Simulation summary

When the MnPt$_{7}$Ge$_{2}$(100) surface (space group I4/mmm) (thickness t = 5.9 Å) is calculated with GGA-PBEsol, the density of states within about 0.2 eV of the Fermi level is 0.625 states/eV per atom, the spin polarisation near the Fermi level is 20.12 % and the largest spin moment on one atom is 3.954 μB.